crystal, space group, method, remark, energy of mixing from BeSe and BeS in the F-43m structure [meV/atom]
cubic ordered BeSe0.75S0.25, P-43m, HSE06, doubtful: it includes the strain energy of another functional's geometry, 11.68